indium(III) arsenide, nickel atom occupying an indium lattice site (Ni(In)), neutral charge state, spin magnetic moment 3 μB
functional: DFT (r2SCAN)
Ni displacement from the ideal lattice site: 0.03 Å